* t-PbZr0.5Ti0.5O3(001) (space group P4mm) between Ni-terminated NiAl(001) electrodes in short circuit, 17 cation planes thick, ending in PbO, ordered alloy, CsCl-type NiAl strained to fit the film, abrupt single-domain model, at the interface that the polarization points away from: r2SCAN+rVV10 (remark: not checked against measurements) areal density of O(film)–Ni(electrode) contacts 6.3 per nm², shortest contact distance between film O and electrode Ni atoms 1.78 Å, average contact length d_avg from oxygen in the film to nickel in the electrode 1.81 Å, areal density of Pb(film)–Ni(electrode) contacts 6.3 per nm², shortest contact distance between film Pb and electrode Ni atoms 2.54 Å, average contact length d_avg from lead in the film to nickel in the electrode 2.54 Å